{"formula": "LiNbO3-type magnesium titanium trioxide", "case": "ruthenium substitutional on titanium (RuTi), 1 out of 8", "xc": "DFT (PBEsol)", "remark": "doubtful", "theoretical widest gap near the Fermi level [eV]": 1.139, "experiment": "undoped MgTiO3 (R-3): band gap = 3.7 eV (298 K)"}
{"formula": "FePd5Cu6", "sg": "Immm, No. 71", "xc": "r2SCAN meta-GGA", "net magnetic moment [μB/atom]": 0.34}
{"formula": "FeNi6Zn", "sg": "P4/mmm, No. 123", "case": "neutral hydrogen interstitial defect (H_i), supercell size: 32 atoms", "xc": "DFT (PBEsol)", "largest shift of a host atom [Å]": 0.047}
{"formula": "UCuGa (11-20) surface", "sg": "P63/mmc, No. 194", "case": "9.1 Å slab", "xc": "DFT-LDA", "remark": "doubtful: it includes the strain energy of another functional's geometry", "surface energy [J/m2]": 1.74}
{"formula": "titanium trisulphide (TiS3)", "sg": "P21/m, No. 11", "case": "chromium substitutional on titanium (CrTi), 1 out of 8", "xc": "rVV10", "net spin moment of the cell [μB]": 2, "largest spin moment on one atom [μB]": 2.043}
{"formula": "PtCo2Rh3Al6", "sg": "Cmmm", "xc": "r2SCAN meta-GGA", "theoretical band gap [eV]": 0.00}
{"formula": "Ba2Pd3AgSb4", "sg": "P-4m2, No. 115", "case": "neutral antimony monovacancy (VSb) (site 1 of 3), 30-atom simulation cell, with respect to the elemental phases", "xc": "HSE06 hybrid DFT", "remark": "doubtful: it includes the strain energy of another functional's geometry", "formation energy [eV]": 1.31}
{"formula": "Sr3Zn6Al3Si2Ge", "sg": "C2, No. 5", "xc": "SevenNet-l3i5 (machine-learned potential)", "shear modulus (Hill average) [GPa]": 20.80, "Young's modulus (Hill average) [GPa]": 55.45, "highest zone-centre vibration of the computed cell [cm⁻¹]": 274.3, "energy of mixing from SrZn2AlSi and SrZn2AlGe in the Imm2 structure [meV/atom]": -1.938, "Poisson's ratio (Hill average)": 0.333, "longitudinal speed of sound in a polycrystal [km/s]": 4.186}
{"formula": "Nb3W6TaMo2", "sg": "Immm, No. 71", "xc": "r2SCAN meta-GGA", "density [g/cm³]": 14.78, "mean distance to the nearest neighbour [Å]": 2.759, "lattice constant a [Å]": 4.521, "lattice constant b [Å]": 9.085, "lattice constant c [Å]": 9.599, "mean distance from Mo to its 8 nearest neighbours [Å]": 2.760}
{"formula": "PdGaF6", "sg": "P-1, No. 2", "case": "neutral gallium monovacancy (VGa), 32-atom simulation cell, with respect to the elemental phases", "xc": "DFT (PBEsol)", "formation energy [eV]": 7.31}
{"formula": "orthorhombic perovskite scandium orthoaluminate (100) surface", "case": "7.8 Å slab", "xc": "DFT (PBEsol)", "electron affinity [eV]": 3.19}
{"formula": "Mg2Pt3Al", "sg": "Cmmm, No. 65", "case": "cadmium substitutional on magnesium (CdMg) (site 3 of 3), 1 out of 12", "xc": "BEEF-vdW", "density of states within about 0.4 eV of the Fermi level [states/eV per atom]": 0.284}